OH-terminated amorphous SiO2 (4.1 OH nm⁻²), etch step (*O)Si(OH)3 + HF(g) → *OH + SiF(OH)3(g) (HF breaking the last Si-O back bond; once the site has reacted with 2 H2O), Si site, reactant r(Si-O) = 1.61, 1.61, 1.63, 1.65 Å, rupture of the 1.63 Å bond, A_cell = 1.45 nm² by RPBE//r2SCAN+rVV10 (remark: not checked against measurements; one patch of a glass that a learned potential made; one site of one small amorphous model; the surface is metastable, as it has a lower form) -> adsorption energy E_ads before reaction (negative = exothermic) -0.43 eV, ΔE_rxn with reactants and products at infinite separation -0.53 eV, ΔE_rxn from isolated reactants to adsorbed products (before desorption) -0.54 eV, desorption energy E_des of the volatile product 0.01 eV